DFT results

At the r2SCAN level, ZrGa2-type TiAl2 shows a mean on site force constant (Ti) of 165 N/m and a mean on site force constant (Al) of 131 N/m.